Calculated properties

1. SiO$_{2}$(101) (α-cristobalite, 4.9 single silanols/nm²), reaction O-Sn(tBu)(NMe2)2* + H2O → O-Sn(tBu)(NMe2)(OH)* + HNMe2 (co-reactant's ligand exchange; following O-H* + Sn(tBu)(NMe2)3 → O-Sn(tBu)(NMe2)2* + HNMe2; the grafted Sn is bonded to one O of the surface), slab area 1.63 nm² per cell: HSE06-D3(BJ)//r2SCAN+rVV10 with a CCSD(T) cluster correction (remark: not checked against measurements) energy of adsorption of the unreacted species (exothermic taken as negative) -0.67 eV, ΔE from infinitely separated reactants to infinitely separated products 0.00 eV, pre-desorption reaction energy E$_{rxn}$ (vs. separated reactants) -0.58 eV, energy required to desorb the gaseous product 0.58 eV